Computed values

formula & case & functional & remark & change in electron barrier height on polarisation reversal (pointing away from the electrode minus towards it) [eV] \\
\hline
shorted capacitor of polar (Pca21) ZrO2 (001) on Ti-ended TiN(111) and under Mo(110) & 8 cation planes thick, rock-salt TiN and bcc Mo strained to fit the film, abrupt single-domain model, polarization counted from cubic fluorite, at the top electrode & RPBE on r²SCAN+rVV10 geometries & the same calculation in r2SCAN+rVV10 missed its lab check; a band edge is near the Fermi level in r2SCAN+rVV10, so carriers may spill into the film; electrons in the film probably pin an interface's barrier; includes any change in the interface's bonding & -0.17 \\